Q: What does BEEF-vdW give for a thin film exposing the (100) face of ZrRh2 (about 11 Å thick)?
A: The D(E) averaged from about 0.2 eV below to about 0.2 eV above EF is 0.834 states/eV per atom.

Task: estimate the PBEsol result for Cr substituting for In in Pd3In (Pm-3m) (1 in 8).
Answer: a-axis length 3.953 angstrom, mean distance between the dopant and its 12 nearest neighbours 2.741 angstrom and change in cell volume per atom -1.236 %

Q: What does r2SCAN give for La2CoRhO6(11-20) surface (R-3) (8.4 Å film)?
A: The surface energy σ is 1.18 J m-2.

Q: What does HSEsol give for the (110) surface of GdCu (Pm-3m) (7.3 Å film) (remark: doubtful: it includes the strain energy of another functional's geometry)?
A: The surface energy σ is 1.14 J m-2.

Q: What does r2SCAN+SOC give for Se incorporated on the As sublattice (SeAs) (site 3 of 6) in GaAl3B2As6 (P3m1) (1 in 24) (remark: doubtful)?
A: The substitution energy is 0.25 eV.

Task: estimate the r2SCAN+SOC result for Zr incorporated on the Ti sublattice (ZrTi) in Ti2InS (R-3m) (1 in 14).
Answer: D(E) averaged from about 0.4 eV below to about 0.4 eV above EF 0.786 states/eV per atom

Task: estimate the r2SCAN result for ordered AlP0.75As0.25 (I-42m).
Answer: a-axis length 5.525 angstrom and cell length c 11.03 angstrom

Task: estimate the BEEF-vdW result for Ga incorporated on the Zn sublattice (GaZn) in BaSr4Zn (P4/mmm) (1 in 4) (remark: doubtful: it includes the strain energy of another functional's geometry).
Answer: substitution energy -0.36 eV

Task: estimate the HSE06 result for Ga5Al3As2Sb6 (Pm).
Answer: theoretical maximum bandgap in the neighbourhood of the Fermi energy 0.582 eV and theoretical energy of the lowest unoccupied state relative to the highest occupied state 0.582 eV

Q: What does HSE06 give for RhPd3(100) surface (I4/mmm) (7.7 Å film)?
A: The D(E) averaged from about 0.2 eV below to about 0.2 eV above EF is 0.494 states/eV per atom, the spin polarization P close to the Fermi level is -63.97 % and the maximum spin magnetic moment on a single atom is 1.640 μB.

Q: What does optB88-vdW give for BaIr2Sn2 (I4/mmm) (remark: doubtful: it includes the strain energy of another functional's geometry)?
A: The formation enthalpy is -0.38 eV/atom.

Task: estimate the r2SCAN result for La5Cu4Zn (P4/mmm).
Answer: D(E) averaged from about 0.2 eV below to about 0.2 eV above EF 0.857 states/eV per atom

Task: estimate the LAK result for rock-salt ScN (Fm-3m).
Answer: D(E) averaged from about 0.4 eV below to about 0.4 eV above EF 0.009 states/eV per atom

Q: What does r2SCAN give for CaPtZn2 (R3m)?
A: The formation enthalpy is -0.61 eV/atom.

Q: What does r2SCAN give for K2PdS2(010) surface (Cmc2_1) (22.9 Å film)?
A: The theoretical E_gap is 0.38 eV.

Task: estimate the r2SCAN+rVV10 result for Mg7CoGe6O21 (P1) (far pair).
Answer: total magnetic moment per cell 10 μB and maximum spin magnetic moment on a single atom 3.224 μB

Task: estimate the r2SCAN result for Zr3Ti2Al3 (C2).
Answer: D(E) averaged from about 0.4 eV below to about 0.4 eV above EF 0.970 states/eV per atom and energy relative to the composition-weighted average of Ti5Al3 and Zr5Al3 in their Fmmm forms -0.504 meV atom⁻¹

Q: What does BEEF-vdW give for Ta4Ir(100) surface (I4/m) (7.1 Å film)?
A: The work function φ is 3.99 eV.

Q: What does HSE12s give for Ni substituting for Pt in V7Pt (Im-3m) (1 in 4)?
A: The D(E) averaged from about 0.4 eV below to about 0.4 eV above EF is 0.856 states/eV per atom.

Q: What does LAK give for Ni8Zn3Hg3Ge2 (Amm2)?
A: The cell volume per atom is 14.2 Å^3/atom.

Task: estimate the MS1 result for Ti6BSb2 (P-62m).
Answer: D(E) averaged from about 0.4 eV below to about 0.4 eV above EF 0.588 states/eV per atom

Task: estimate the r2SCAN result for Al incorporated on the Cd sublattice (AlCd) in Ca5Cu2Cd (Fmmm) (1 in 4).
Answer: D(E) averaged from about 0.4 eV below to about 0.4 eV above EF 0.651 states/eV per atom

Task: estimate the WC result for MoFe4(101) surface (I4/mmm) (8.4 Å film) (remark: doubtful: it includes the strain energy of another functional's geometry).
Answer: surface energy σ 3.19 J m-2

Task: estimate the vdW-DF2 result for Ni incorporated on the Ir sublattice (NiIr) in TiIrCoAl (P4mm) (1 in 8) (remark: doubtful: it includes the strain energy of another functional's geometry).
Answer: substitution energy 0.71 eV